Simulation summary

| formula | space group | functional | mean atomic volume [Å3/atom] |
|---|---|---|---|
| Cd2GaNO2 | #36 | SevenNet-l3i5 (machine-learned potential) | 15.0 |